Simulation summary

Formula & Space group & System & Functional & Result & measured \\
\hline
KScTe$_2$ (potassium scandium telluride) & R$\bar{3}$m, no. 166 & - & HSE06 & calculated least direct gap 2.24 eV; calculated band gap with spin-orbit coupling 1.23 eV & - \\
Sc2Co3Ru & R-3m & no spin & r²SCAN & volume 13.8 Å³ per atom & - \\
ScTa$_6$Ge (scandium tantalum germanide) & Pmmn, no. 59 & - & r²SCAN & volume 18.4 Å³ per atom & - \\
Ge$_2$S$_3$F$_2$ & C222$_1$, no. 20 & - & r2SCAN+rVV10 & magnetic moment 0.00 μB per atom & - \\
Cs$_{23}$Ti$_{12}$O$_{35}$ (cesium titanium oxide) & P1, no. 1 & - & HSE06 & calculated band gap 2.51 eV & - \\
Mg$_5$SiP$_2$ & P$\bar{1}$, no. 2 & - & r2SCAN+rVV10 & density 2.04 g/cm³; energy above competing phases 35 meV/atom; cohesive energy 3.17 eV/atom & - \\
Nb$_2$MoSi$_2$ (niobium molybdenum silicide) & P4/mbm, no. 127 & - & r²SCAN & density 7.32 g/cm³; energy above competing phases 36 meV/atom; cohesive energy 6.15 eV/atom; states at Fermi level 0.54 per eV per atom & - \\
BaMgSn$_2$Se$_6$ (barium magnesium tin selenide) & P2$_1$/c, no. 14 & - & r²SCAN & density 4.59 g/cm³; energy above competing phases 12 meV/atom; cohesive energy 3.58 eV/atom & - \\
Fe3NiN & Pm-3m & - & r²SCAN & density 7.47 g/cm³; energy above competing phases 57 meV/atom; cohesive energy 4.74 eV/atom; states at Fermi level 0.73 per eV per atom & - \\
YNiNbO$_5$ (yttrium nickel niobium oxide) & P$\bar{1}$, no. 2 & - & r2SCAN+U & volume 11.8 Å³ per atom & - \\
MgHfCu4 & F-43m & - & r²SCAN & formation energy -0.15 eV per atom & - \\
NbTc$_2$Sb (niobium technetium antimonide) & Fm$\bar{3}$m, no. 225 & - & r²SCAN & shear modulus 109 GPa; Young's modulus 285 GPa & - \\
TiO(SO3) & Pnma & - & r2SCAN+U+rVV10 & formation energy -2.23 eV per atom & - \\
ordered MnHg$_{0.5}$Cd$_{0.5}$ & I4/mmm, no. 139 & compare: mixture & PBEsol against the same mixture relaxed again & energy in PBEsol above the mixture of its competing phases 349 meV per atom & - \\
NiAs-type MnO & - & - & r2SCAN+rVV10 & largest atomic moment 4.11 μB; magnetisation 0.00 T; lead of parallel spins over the best other order -213 meV per magnetic atom & MnO (Fm-3m): ordered moment 5 μB (for Mn, neutron diffraction) \\
V$_6$SiO$_8$ & P6$_3$mc, no. 186 & - & HSE06 & formation energy -2.49 eV per atom & - \\
intermetallic Fe$_3$Al & Pm$\bar{3}$n, no. 223 & (110) surface & r²SCAN & surface energy 2.24 J/m² & - \\
Cu$_2$RuO$_4$ (copper ruthenium oxide) & Imma, no. 74 & - & r²SCAN & volume 10.8 Å³ per atom & - \\
intermetallic V$_4$MnFe$_3$ & P4/mmm, no. 123 & - & r²SCAN & calculated band gap 0.00 eV & - \\
Zn2O(CN2) & C2/c & - & r2SCAN+rVV10 & magnetic moment 0.00 μB per atom & - \\
YMg$_3$N$_3$ (yttrium magnesium nitride) & R3m, no. 160 & - & r²SCAN & calculated band gap 2.38 eV & - \\
Cs$_2$PbZnO$_4$ (cesium lead zinc oxide) & I$\bar{4}$, no. 82 & - & r²SCAN & bulk modulus 50 GPa & - \\
CrAs (chromium arsenide) & P6$_3$/mmc, no. 194 & (20$\bar{2}$1) surface & r²SCAN & work function 4.77 eV & - \\
YSi$_5$ (yttrium silicide) & P3, no. 143 & - & r²SCAN & volume 20.5 Å³ per atom & - \\